First-principles data

non-crystalline In–Ga–Zn oxide with [In]:[Ga]:[Zn] = 4:1:1, O atom (neighbours In at 2.04 Å (which has 5 O), In at 2.10 Å (5 O), In at 2.11 Å (5 O), In at 2.44 Å (7 O)), quenched configuration 7, free of defects, after an energy-lowering rearrangement, broadening width 1 eV, measured ZnO peak used as the energy calibration standard by r2SCAN with half a core hole (remark: such values missed their lab check; a learned potential made the glass) => X-ray absorption onset E_onset at the O K edge (0.25 Mb criterion) 531.81 eV, O K-edge XAS centroid (528–548 eV) 538.56 eV, O K-edge XANES peak energy (peak 1 of 2) 533.3 eV, O K-edge absorption peak energy (2nd of 2 peaks) 539.1 eV
WO3 glass, reaction W-O + H2 → W-H + H-O of one molecule with one W-O bond, a single typical 1.83 Å bond between the attacked W (bound to 6 O) and the leaving O (bound to 2 W, bond angle 112°) by PBE0-D3(BJ) on r2SCAN+rVV10 geometries (remark: the same calculation in r2SCAN+rVV10 missed its lab check on reaction energies; a learned potential made the glass; its cells are open ones, with large voids; the search is unsure in glasses with a metal; reducing the cations instead may be far more favourable; the attacked bond doesn't fully break) => ΔE_rxn (vs. free molecule + empty glass, negative = favourable) 0.67 eV
indium gallium oxide (amorphous, 1 In per 1 Ga), O atom (bonded to 3 Ga; 3.08 Å from the defect) at interstitial H (charge -1; as H on metal; nearest metals In at 1.8 Å, In at 2.1 Å, In at 3.1 Å, Ga at 3.3 Å and Ga at 3.3 Å) by LAK on r2SCAN geometries (remark: such values missed their lab check; a learned potential made the glass; usually not the lowest form at this charge; includes a lasting rearrangement of the glass) => NQCC C_Q for ¹⁷O 4.99 MHz
gaseous BaBr, name: barium monobromide by G0W0@ωB97X-D3(BJ)//ωB97X-D3(BJ) (remark: not checked against measurements) => E_B of occupied level 1 (numbered from the HOMO, degenerate levels grouped) 5.1 eV, E_B of occupied level 2 (numbered from the HOMO, degenerate levels grouped) 9.6 eV, E_B of occupied level 3 (numbered from the HOMO, degenerate levels grouped) 10.0 eV, E_B of occupied level 4 (numbered from the HOMO, degenerate levels grouped) 22.1 eV